Calculated properties

- KBi₂ (space group I4₁/amd, tetragonal), Sr_K, biaxial ε∥ = +3.6% on (001), 25% Sr: PBE (remark: doubtful) D(E) averaged from about 0.4 eV below to about 0.4 eV above EF 0.436 states/eV per atom
- ordered Pt₂Ge₀.₅Si₀.₅ (space group Cmmm, orthorhombic): PBE D(E) averaged from about 0.4 eV below to about 0.4 eV above EF 0.281 states/eV per atom